* Ta3B4 [Immm, orthorhombic], Re on the Ta site (7-fold site), substituted fraction x = 1/15: rev-vdW-DF2 electronic density of states near the Fermi level (within about 0.4 eV) 0.301 states/eV per atom
* Y3BiTe2 [C2/m, monoclinic]: HSE06 electronic density of states near the Fermi level (within about 0.4 eV) 0.383 states/eV per atom